Calculated properties

[DFT-r2SCAN] monoclinic intermetallic Nb2Ni7 (C2/m, No. 12), substitutional vanadium impurity at the Nb site, doped with 25% vanadium: density of states within about 0.4 eV of the Fermi level = 0.908 states/eV per atom
[SCAN] cubic intermetallic ZrFeZn4 (F-43m, No. 216): theoretical widest gap near the Fermi level = 0.435 eV, theoretical gap between filled and empty levels = 0.435 eV
[MS0] cubic intermetallic HfPdAgIn (F-43m, No. 216), substitutional Cd impurity at the In site, on 1 of 8 sublattice sites (remark: doubtful: it includes the strain energy of another functional's geometry): substitution energy = 0.41 eV
[DFT-PBEsol] tetragonal intermetallic Ti5Ru4Zn (P4/mmm, No. 123), (1 0 1) facet, slab thickness = 9.0 Å: theoretical band gap = 0.00 eV
[DFT-PBEsol] HfZrO4 (P-4m2), Ta substituting for Hf, under +1.2% of biaxial strain in the (001) plane, 12.5% Ta: lattice constant a = 3.612 Å, lattice constant c = 5.087 Å, mean distance from the doped site to its 4 nearest neighbours = 1.981 Å, change in volume per atom = -0.843 %
[HISS+SOC] monoclinic intermetallic Ag2Pt2AlGa (Pm, No. 6) (remark: doubtful: it includes the strain energy of another functional's geometry): energy of mixing from Ag4AlGa and Pt4AlGa in the Pmc21 structure = -91.79 meV/atom
[DFT-r2SCAN] rhombohedral intermetallic In8GaSn6 (R-3, No. 148), substitutional Cd impurity at the In site (13-fold site), on 1 of 16 sublattice sites: density of states within about 0.4 eV of the Fermi level = 0.453 states/eV per atom
[GFN1-xTB (tight binding)] hexagonal In3BN4 (P6_3mc, No. 186): bulk modulus = 106 GPa
[DFT-PBEsol] triclinic CuAg3Si2S2Se4 (P1, No. 1): energy of formation = -0.28 eV per atom
[r2SCAN+D3(BJ)-ATM+SOC] cubic intermetallic ScHfMo4 (F-43m, No. 216), neutral Hf antisite on the Sc site, 24-atom supercell: density of states within about 0.4 eV of the Fermi level = 0.702 states/eV per atom
[DFT-HSE06] tetragonal Mg2SnSiAs4 (I-4, No. 82), (1 0 0) facet, slab thickness = 6.0 Å: theoretical smallest direct gap = 1.842 eV
[PET-OMAD-S (machine-learned potential)] Sc2HfIr3 (P4/mmm): shear modulus (Hill average) = 57.87 GPa, Young's modulus (Hill average) = 156.0 GPa, elastic constant C11 = 230.2 GPa, elastic constant C12 = 116.7 GPa, elastic constant C13 = 159.9 GPa, elastic constant C33 = 207.2 GPa